FeRhPd₂ [P4mm]
functional: DFT-r2SCAN
bulk modulus: 187 GPa

RbK₂TbV₂O₈ [P3̄m1]
functional: DFT-r2SCAN
bulk modulus: 51 GPa

MgCu8In3 [P3m1]
functional: DFT-r2SCAN
bulk modulus: 116 GPa

Sc3HfBi4 [Cmmm]
functional: r²SCAN+rVV10
bulk modulus: 72 GPa